NH₂NH adsorbed on the (110) face of molybdenum already covered with 2.3 cyclopentadienyl ligands per square nanometer, 1.75 nm² surface supercell / r2SCAN+rVV10//rev-vdW-DF2 (remark: the same calculation in rev-vdW-DF2 missed its lab check on clean surfaces) / formation energy (against NH3(g) and H2(g)): -0.05 eV